DFT results

formula	space group	theory	remark	bulk modulus [GPa]	lab value
Mn4Fe2GeSi	P-4m2	DFT-PBEsol	doubtful	241	-
tetragonal La2YCd	P4/mmm, no. 123	DFT-PBEsol	-	42	-
tetragonal Ti6Zn2C	P4/mmm, no. 123	DFT-HSE06	-	139	-
orthorhombic Fe5Si	Cmmm, no. 65	DFT-PBEsol	doubtful: it relaxed to a cell whose proportions differ from the given one's by over 8%	240	-
orthorhombic Ta3Ir4Cu	Pmmm, no. 47	DFT-PBEsol	-	291	-
monoclinic rhenium sulfide selenide	P2/m, no. 10	rVV10	-	55	-
cubic Ba2AlBiO6	Fm-3m, no. 225	DFT-PBEsol	-	141	-
tetragonal NiCo2Ga3	P4/mmm, no. 123	DFT-PBEsol	-	192	-
orthorhombic ordered SrTe0.25Se0.75	Pmmm, no. 47	MACE-MPA-0 (machine-learned potential)	-	38	-
Mg2HgZn3Se6	P3m1	SevenNet-l3i5 (machine-learned potential)	-	48	-
hexagonal Y3NiGa3Si2	P-62m, no. 189	DFT-PBEsol	-	95	-
stannite-type Cu2HgGeTe4	-	DFT-PBEsol	-	54	-
trigonal Y2ZrN3	P-3m1, no. 164	PET-OMAD-S (machine-learned potential)	-	201	-
HgBeZn2S4	R3m	DFT-PBEsol	-	75	-
tetragonal HfNb3Zn4	I4/mmm, no. 139	MACE-MPA-0 (machine-learned potential)	-	144	-
tetragonal ordered Ga2Si0.5Ge0.5Se	I-4, no. 82	DFT-PBEsol	-	60	-
tetragonal Ir2InCd	P4/mmm, no. 123	MACE-MPA-0 (machine-learned potential)	-	168	-
tetragonal SrRhSi6	P4/mmm, no. 123	DFT-PBEsol	-	109	-
orthorhombic HfW2NbSi4	Pmm2, no. 25	DFT-PBEsol	-	191	-
monoclinic ScWN3	P2_1/m, no. 11	DFT-r2SCAN	-	102	-
rhombohedral ordered Cd0.8Zn0.2S0.8Se0.2	R3m, no. 160	PET-OMat-S (machine-learned potential)	-	54	-
triclinic CaThIBr5	P1, no. 1	rVV10	-	18	-
monoclinic YCuSnSe2S	Cc, no. 9	DFT-r2SCAN	-	38	-
monoclinic copper aluminum sulfide	C2, no. 5	PET-OMAD-S (machine-learned potential)	-	31	CuAlS2 (chalcopyrite, I-42d): bulk modulus = 94 GPa
orthorhombic Be2CdSe2Te	Cmc2_1, no. 36	PET-MAD-S 1.6 (machine-learned potential)	-	60	-
rhombohedral ordered Rb2Se0.5Te0.5	R-3m, no. 166	DFT-PBEsol	-	14	-
orthorhombic Sc2Se2Te	Immm, no. 71	DFT (LDA)	-	49	-
cubic Pt7Pd	Fm-3m, no. 225	EAM (force field)	-	285	-
CaHg2Cd2S5	Imm2	DFT-PBEsol	-	56	-
CdBiP	C2	PET-MAD-S 1.6 (machine-learned potential)	-	33	-
Cu2HgSnSe2Te2	Fmm2	PET-OMAD-S (machine-learned potential)	-	54	-
tetragonal BaMn2SbAs	I4mm, no. 107	DFT-HSE06	not the ground state; doubtful: it relaxed to a cell whose proportions differ from the given one's by over 8%	39	-